GGA-PBEsol gives Co3Al2B2 (Cmmm) a formation energy per atom of -0.45 eV atom⁻¹.